Calculated properties

formula	symmetry	system	theory	remark	result
reaction CoCp(CO)2* → Co(cyclo[CCHCHCHCH])(CO)2* + H* on Si-terminated CoSi2(111) precovered with 6.1 I per nm²	-	slab cell with a surface area of 1.49 nm²	harmonic transition-state theory on RPBE//rev-vdW-DF2	the layer rearranges into a higher form than its reference, and a lower one may exist; the search may have missed a lower arrangement of the layer; may be too fast, as any rise to the separated fragments isn't counted; the reactant is unbound in this method, so this means little	log10 of the forward rate coefficient in s⁻¹ at 200 °C -21.9; log10 of the forward rate coefficient in s⁻¹ at 300 °C -16.0; log10 of the forward rate coefficient in s⁻¹ at 400 °C -11.9
MgO (magnesium monoxide)	Fm-3m, No. 225	point defect Fe(Mg), charge 0, spin 2, about C2h symmetry, nucleus: O with 5 Mg at 2.10 to 2.12 Å and 1 Fe at 2.12 Å, 2.12 Å from the atom with the most spin, mean of 2 alike	PBEsol on HSE06 geometries	-	¹⁷O isotropic hyperfine coupling constant -10.4 MHz; ¹⁷O anisotropic hfi parameter (A∥ − a)/2 -1.87 MHz; electric quadrupole interaction constant eQV_zz/h of O-17 -0.98 MHz; ∫(ρ↑ − ρ↓) dV over the atom's Voronoi cell 0.082 electrons
bare NiSi(010), in the setting Pnma, whose b is the shortest axis	-	surface Ni atom (bonded to 4 Si, and to S of the adsorbate; 0.2 Å above the adsorbate-free surface's top heavy atom) beside intact adsorbed SO2, coverage 0.89 per nm²	RPBE ΔSCF on r2SCAN+rVV10 geometries	its lab check passed, but had no case like this; the thin slab distorts; the surface is metastable, as it has a lower form; its calibration, in a metal, may not carry over	Ni 2p3/2 core-level binding energy relative to E_F (calibrated against one experimental peak) 853.12 eV
reaction Ni(CH2CHCH2)Cp(g) + 1/3 HCHO(g) → Ni(s) + 5/3 CpH(g) + 1/3 H2O(g)	-	-	RPBE//rev-vdW-DF2	this method missed its lab check, putting depositions too far uphill	electronic energy of reaction -0.59 eV; ΔG_rxn (200 °C, each gas at 1 bar) -1.02 eV; ΔG_rxn (300 °C, each gas at 1 bar) -1.11 eV; ΔG_rxn (400 °C, each gas at 1 bar) -1.20 eV
Pt at the Σ5 (210)[001] symmetric tilt grain boundary in fcc Ir	-	one solute atom per 0.83 nm²	r²SCAN	not checked against measurements; the fracture surfaces are metastable	free-surface segregation energy, ΔE_seg^FS, relative to substitutional solute in bulk Ir, for the lowest-energy site on either fracture surface (negative = segregation favored) -1.00 eV
gas-phase reaction ScCl3(py) → ScCl3 + pyridine	-	py: pyridine	a collision-limit estimate on PBE0-D3(BJ)	not checked against measurements	log₁₀ of the upper-bound high-pressure-limit rate coefficient in s⁻¹ at 200 °C -0.3; log₁₀ of the upper-bound high-pressure-limit rate coefficient in s⁻¹ at 300 °C 2.9; log₁₀ of the upper-bound high-pressure-limit rate coefficient in s⁻¹ at 400 °C 5.1
B3 aluminium arsenide	-	point defect Mn(Al), ground-state configuration in each charge state	r²SCAN	not checked against measurements	lowest eigenvalue of the elastic dipole tensor in charge state 0 (positive for lattice expansion) -2.3 eV; median of the three elastic dipole tensor eigenvalues for the defect with charge 0 (positive when the crystal tends to expand) 2.5 eV; maximum eigenvalue of the elastic dipole tensor P_ij for q = 0 (positive = expansive) 2.5 eV
InP(110)-supported Mn_4 cluster (bare support)	-	minimum-energy configuration found, non-reacted with the surface	rev-vdW-DF2	the same calculation in r2SCAN+rVV10 missed its lab check; an atom lies within the surface; includes a change of depth between the clusters; rests on an intact structure that is metastable against reacting with the surface; its magnetic state differs between methods	splitting energy into 2-atom + 2-atom adsorbed clusters 1.18 eV
InAlP2 (P-4m2) with Be on 6.25% of the Al sites (6.8×10²⁰ cm⁻³)	-	ordered alloy, periodic array of neutral dopants, at the undoped r2SCAN lattice, no spin-orbit coupling	HSE06 on r2SCAN geometries	this method missed its lab check	hole effective mass from the plasma frequency 0.629 m₀; unscreened plasma energy ħω_p 1.22 eV
product complex of the vapor-phase ligand redistribution GaHF₂ + AlH₃ → GaH₂F + AlH₂F	-	spin-zero state	ωB97X-D3(BJ)	-	Al–F distance (bond formed in the reaction) 1.65 Å; Mayer bond order of the Al–F bond formed in the reaction 1.09
zinc blende gallium monoarsenide	-	Te(As)-As(Ga) complex, ground-state configuration in each charge state	HSE06	-	change in charged-state formation energy at E_F = VBM, q = +1, hydrostatic ΔV/V = -1.5% 105 meV; change in charged-state formation energy at E_F = VBM, q = +1, hydrostatic ΔV/V = +1.5% -104 meV; ΔE_f at -2% biaxial strain in the (001) plane, lowest-energy defect orientation, q = +1, E_F = E_VBM 235 meV; ΔE_f at +2% biaxial strain in the (001) plane, lowest-energy defect orientation, q = +1, E_F = E_VBM -29 meV; formation energy at -1% strain under [110] uniaxial stress relative to the unstrained crystal, charge state +1, energetically most favourable orientation, Fermi level at the valence band maximum 82 meV; formation energy at +1% strain under [110] uniaxial stress relative to the unstrained crystal, charge state +1, energetically most favourable orientation, Fermi level at the valence band maximum -23 meV
diamond cubic Si	Fd-3m	S on Si's site next to interstitial F, charge 0, spin 1/2, about Cs symmetry, nucleus: Si with 1 S at 2.31 Å and 3 Si at 2.33 to 2.36 Å, with the most spin, mean of 2 alike	r2SCAN on HSE06 geometries	probably depends on the cell's size; sensitive to the k-mesh; the isotropic part lacks core polarization	²⁹Si Fermi contact term -12.9 MHz; anisotropic ²⁹Si hyperfine constant b (A∥ = a + 2b) -6.85 MHz
atomic H adsorbed on Si-terminated tetragonal MoSi₂(112) precovered with 2.4 (CH₃)₃CN per nm²	-	slab cell with a surface area of 1.65 nm²	optB88-vdW//rev-vdW-DF2	the same calculation in rev-vdW-DF2 missed its lab check on clean surfaces; the clean surface's cell may differ in width	adsorption energy penalty vs. the clean surface (positive = weaker binding) -0.09 eV
a free-standing (101) film of 8 cation layers cut from polar orthorhombic (Pca21) HfO2	-	polar axis c, with 3 H2O taken up on each face per 36 Å² cell	r2SCAN+rVV10	not checked against measurements; it may have no barrier to the lower form; only metastable	percent change in the distance between cation planes 7 and 8 with respect to the bulk (counting from the positively polarized surface) 3.6 %
interstitially incorporated Ir in amorphous La₂Hf₂O₇	-	cell average, taking the minimum-energy configuration from each cell	PBEsol on r2SCAN geometries	not checked against measurements; a learned potential made the glass	(3+/2+) defect level above the top of the valence band 0.87 eV; (2+/+) defect level above the top of the valence band 1.21 eV; (+/−) defect level above the top of the valence band 2.09 eV
amorphous InZnO_x (In/Zn = 5/1)	-	O atom (neighbours Zn at 1.89 Å (which has 4 O), In at 2.07 Å (5 O), In at 2.14 Å (5 O), In at 2.34 Å (4 O); 2.79 Å from the defect) at an O vacancy (charge 0; the missing O was bonded to 3 In; nearest metals In at 1.5 Å, In at 1.9 Å, In at 2.7 Å, In at 2.8 Å and Zn at 2.9 Å), spectral broadening 1 eV, measured ZnO peak used as the energy calibration standard	r2SCAN with half a core hole	such values missed their lab check; a learned potential made the glass	E_onset (O K-edge, σ = 0.25 Mb) 531.18 eV; E_centroid (O K-edge XAS, 528–548 eV) 538.70 eV; location of the 1st of 3 maxima in the O K-edge absorption cross-section 534.9 eV; absorption peak position E_peak at the O K edge (peak 2 of 3) 538.0 eV; O K-edge XANES peak position (peak 3 of 3) 541.6 eV